Calculations on Hf1 In3 Ni1 Rh2 Zr2 (No. 38) with r2SCAN yield an interband ε2 averaged over 800–2500 nm of 26.
With r2SCAN, we obtain for As2 Au2 Ba1 (No. 12) an interband ε2 averaged over 800–2500 nm of 24.
With r2SCAN, we obtain for Ni1 Rh1 Ti4 (No. 123) an interband ε2 averaged over 800–2500 nm of 43.
Calculations on B20 Ni21 Zn2 (No. 139) with r2SCAN yield an interband ε2 averaged over 800–2500 nm of 30.
Calculations on Y2MgPt4Zn3 (P-4m2) with r2SCAN yield an interband ε2 averaged over 800–2500 nm of 34.
With r2SCAN, we obtain for LaMgAuZn (F-43m) an interband ε2 averaged over 800–2500 nm of 40.
Calculations on B3 C2 La2 (No. 10) with r2SCAN yield an interband ε2 averaged over 800–2500 nm of 21.
Calculations on Cu2 Pt5 Ta1 (No. 139) with r2SCAN yield an interband ε2 averaged over 800–2500 nm of 42.
Calculations on ScNb5C5 (C2/m) with r2SCAN yield an interband ε2 averaged over 800–2500 nm of 31.
Calculations on Al1 Ba2 Bi2 (No. 72) with r²SCAN+rVV10 yield an interband ε2 averaged over 800–2500 nm of 8.5.
With r2SCAN, we obtain for LaZn2Sb2 (Cmcm) an interband ε2 averaged over 800–2500 nm of 25.
With r2SCAN, we obtain for Rh1 Si1 Ta4 (No. 124) an interband ε2 averaged over 800–2500 nm of 44.
Calculations on Ca1 In1 Mg2 (No. 216) with r2SCAN yield an interband ε2 averaged over 800–2500 nm of 24.
With r2SCAN, we obtain for Mn2C (P-31m) an interband ε2 averaged over 800–2500 nm of 31.
Calculations on Ca1 In3 Mg1 (No. 119) with r2SCAN yield an interband ε2 averaged over 800–2500 nm of 23.
With r2SCAN, we obtain for Co1 Ni4 Pd3 (No. 139) an interband ε2 averaged over 800–2500 nm of 47.